First-principles data

Sc$_4$Rh$_8$Zn$_2$InGe (C2/m, No. 12) was studied in HSE, where its E$_{form}$ equals -1.1 eV per atom. Within SevenNet-l3i5 (machine-learned potential), LuTeH (P$\bar{6}$m2, No. 187) is found to have an E$_{form}$ of -1.0 eV per atom. Within PBEsol+D3, Ca$_5$Ag (C2/m, No. 12) (remark: doubtful: it includes the strain energy of another functional's geometry) is found to have an E$_{form}$ of -0.1 eV per atom. Within HSE, Ti2AgCu3 (P3m1) (remark: doubtful: it includes the strain energy of another functional's geometry) is found to have an E$_{form}$ of 0.2 eV per atom. Within rVV10, MgCd$_2$S$_3$ (Cmc2$_1$, No. 36) (remark: doubtful: it includes the strain energy of another functional's geometry) is found to have an E$_{form}$ of -1.0 eV per atom. Within PET-OMat-S (machine-learned potential), Pd$_3$Se$_4$ (C2/m, No. 12) is found to have an E$_{form}$ of -0.3 eV per atom. BiGaTeO6 (P312) was studied in TM (remark: doubtful: it includes the strain energy of another functional's geometry), where its E$_{form}$ equals -1.5 eV per atom. LaCuNiGe$_2$ (P4/nmm, No. 129) was studied in HSE (remark: doubtful: it includes the strain energy of another functional's geometry), where its E$_{form}$ equals -0.7 eV per atom. Within r²SCAN, K4ZnSb2 (R-3m) is found to have an E$_{form}$ of -0.6 eV per atom. Within rev-vdW-DF2, IrGa$_4$Al (I4/mcm, No. 140) (remark: doubtful: it includes the strain energy of another functional's geometry) is found to have an E$_{form}$ of -0.3 eV per atom. Ba3SrO4 (Amm2) was studied in WC (remark: doubtful: it includes the strain energy of another functional's geometry), where its E$_{form}$ equals -2.5 eV per atom. Within r2SCAN+rVV10, Hf8Ni4AsP3 (Cm) (remark: doubtful: it includes the strain energy of another functional's geometry) is found to have an E$_{form}$ of -1.0 eV per atom. V$_3$Mo$_8$ (C2/m, No. 12) was studied in BEEF-vdW (remark: doubtful: it includes the strain energy of another functional's geometry), where its E$_{form}$ equals -0.1 eV per atom. Within LDA, SnGe$_3$ (R3m, No. 160) is found to have an E$_{form}$ of 0.0 eV per atom. Within r²SCAN, Sc$_4$Ge$_2$O (I4/mmm, No. 139) is found to have an E$_{form}$ of -1.5 eV per atom. Within r2SCAN+D3(BJ)-ATM, BaAgBiS3 (P21/m) is found to have an E$_{form}$ of -1.1 eV per atom. Sb$_2$SeTe$_2$ (P2$_1$/m, No. 11) was studied in r2SCAN+D3(BJ), where its E$_{form}$ equals -0.2 eV per atom. Ti$_3$MoC$_4$ (R$\bar{3}$m, No. 166) was studied in MACE-MPA-0 (machine-learned potential), where its E$_{form}$ equals -0.7 eV per atom. Within MS-PBEl, ZrW$_2$CrMo$_2$N$_6$ (P312, No. 149) is found to have an E$_{form}$ of -0.3 eV per atom. Within PET-MAD-S 1.6 (machine-learned potential), Sc4SnC2Se (P-6m2) is found to have an E$_{form}$ of -1.1 eV per atom. Within LDA, In$_3$GaAl$_4$As$_8$ (Pm, No. 6) (remark: doubtful: it includes the strain energy of another functional's geometry) is found to have an E$_{form}$ of -0.3 eV per atom. LiAg$_3$Cl$_4$ (I$\bar{4}$2m, No. 121) was studied in WC (remark: doubtful: it includes the strain energy of another functional's geometry), where its E$_{form}$ equals -0.8 eV per atom. Within LDA, Cd$_2$Pt$_2$SiGe (Pmc2$_1$, No. 26) (remark: doubtful: it includes the strain energy of another functional's geometry) is found to have an E$_{form}$ of -0.4 eV per atom. ReWCr$_{10}$ (P$\bar{1}$, No. 2) was studied in HSE (remark: doubtful: the reference from which the result counts may be unsound), where its E$_{form}$ equals 0.9 eV per atom.